r2SCAN meta-GGA run on Li4MoO5 in P-1 finished: net magnetic moment = 0.0 μB per atom
r2SCAN meta-GGA run on tetragonal Pa in #139 finished: net magnetic moment = 0.0 μB per atom
DFT (PBE) run on tetragonal BaNi₂Si₂ in #139 finished: net magnetic moment = 0.0 μB per atom
r2SCAN meta-GGA run on K2Zn3O4 in C2/c finished: net magnetic moment = 0.0 μB per atom
r2SCAN meta-GGA run on orthorhombic CaLu₂O₄ in #62 finished: net magnetic moment = 0.0 μB per atom
r2SCAN meta-GGA run on trigonal KNb₂Se₄ in #164 finished: net magnetic moment = 0.0 μB per atom
r2SCAN meta-GGA run on orthorhombic BaSr₃Al₈ in #25 finished: net magnetic moment = 0.0 μB per atom
r2SCAN meta-GGA run on K5ZnP2 in R-3m finished: net magnetic moment = 0.0 μB per atom
r2SCAN meta-GGA run on orthorhombic BaPoO₃ in #62 finished: net magnetic moment = 0.0 μB per atom
r2SCAN+rVV10 run on Ta2Si in I4/mcm finished: net magnetic moment = 0.0 μB per atom
r2SCAN meta-GGA run on orthorhombic Dy₂NiSi₂ in #71 (remark: 4f moments left out) finished: net magnetic moment = 0.1 μB per atom
r2SCAN+rVV10 run on delta-YH₂ finished: net magnetic moment = 0.0 μB per atom
r2SCAN meta-GGA run on jadeite (NaAlSi₂O₆) in #15 finished: net magnetic moment = 0.0 μB per atom
vdW-DF-cx run on tetragonal ReO₂I₂ in #139 finished: net magnetic moment = 0.0 μB per atom
DFT (PBE) run on tetragonal ThGeS in #139 finished: net magnetic moment = 0.0 μB per atom
r2SCAN meta-GGA run on Nb2Sn5 in P-1 finished: net magnetic moment = 0.0 μB per atom
rev-vdW-DF2 run on orthorhombic YOBr in #59 finished: net magnetic moment = 0.0 μB per atom
r2SCAN meta-GGA run on monoclinic Ba₂SiSe₄ in #11 finished: net magnetic moment = 0.0 μB per atom
r2SCAN meta-GGA run on YBi3(AsO4)4 in P1 finished: net magnetic moment = 0.0 μB per atom
r2SCAN+D4 run on orthorhombic Ag₂SeO₄ in #70 finished: net magnetic moment = 0.0 μB per atom
r2SCAN+rVV10 run on Tl2CdO2Cl4 in Cm finished: net magnetic moment = 0.0 μB per atom
DFT-LDA run on orthorhombic Co₃Ni₂RuP₃ in #38 finished: net magnetic moment = 0.0 μB per atom
r2SCAN meta-GGA run on monoclinic SrAl₂GeO₆ in #15 finished: net magnetic moment = 0.0 μB per atom
r2SCAN meta-GGA run on rhombohedral Pr₂ScPt₂ in #148 (remark: 4f moments left out) finished: net magnetic moment = 0.0 μB per atom
vdW-DF3-opt2 run on rhombohedral SnGeO₃ in #148 finished: net magnetic moment = 0.0 μB per atom
r2SCAN meta-GGA run on CuZnF3 in R-3c finished: net magnetic moment = 0.0 μB per atom
DFT (PBEsol) run on cubic ZrPt₃ finished: net magnetic moment = 0.0 μB per atom
DFT (PBE) run on cubic BaPtGe in #198 finished: net magnetic moment = 0.0 μB per atom
r2SCAN meta-GGA run on rock-salt MgS finished: net magnetic moment = 0.0 μB per atom
r2SCAN+rVV10 run on triclinic Cs₄S₇ in #1 finished: net magnetic moment = 0.0 μB per atom
r2SCAN meta-GGA run on rhombohedral KNbO₃ finished: net magnetic moment = 0.0 μB per atom
r2SCAN+rVV10 run on BeCN2 in P21/c finished: net magnetic moment = 0.0 μB per atom